Task: estimate the r²SCAN result for Ti4TaCo3 (P4/mmm) (remark: without LO-TO splitting).
Answer: highest zone-center phonon frequency 321 cm-1